DFT results

## Ba2Pt6GaB (R-3m)
r2SCAN meta-GGA results
electronic density of states at the Fermi level N(EF): 0.39 per eV per atom

## RbCdB3O6 (C2/c)
r2SCAN meta-GGA results
ΔE(VB1–VB2): 0.00 eV

## CdAt2 (P-3m1)
r2SCAN+rVV10 results
in-plane (ab) hole effective mass: 0.53 m_0
hole effective mass along the c axis: 1.9 m_0

## BaCaCuGe2Si (Fmmm)
r2SCAN meta-GGA results
Ba 5d partial density of states at the Fermi level per eV per Ba atom: 0.18
Ca 3d partial density of states at the Fermi level per eV per Ca atom: 0.17
Cu 3d partial density of states at the Fermi level per eV per Cu atom: 0.049
Ge 4s partial density of states at the Fermi level per eV per Ge atom: 0.005
Ge 4p partial density of states at the Fermi level per eV per Ge atom: 0.16
Si 3p partial density of states at the Fermi level per eV per Si atom: 0.16

## Ta2VC3 (C2/m)
r2SCAN meta-GGA results
magnitude of the V spin magnetic moment with spin-orbit coupling: 0.83 μ_B

## Pd2IrSe6 (C2/m)
r2SCAN+rVV10 results
elastic constant C46: 8.3 GPa

## YZrNi2 (Amm2)
r2SCAN meta-GGA results
formation enthalpy: -0.36 eV atom⁻¹

## Y4Ag2AuAl (R-3m)
r2SCAN meta-GGA results
remark: metallic, and in good metals electrons carry most of the heat
bulk-to-shear modulus ratio: 2.67
longitudinal sound velocity vL: 4.05 km s⁻¹
shear-wave speed cs: 2.02 km s⁻¹
mean acoustic wave velocity: 2.27 km s⁻¹
Debye temperature TD: 235 K
lower limit of lattice thermal conductivity: 0.55 W m⁻¹ K⁻¹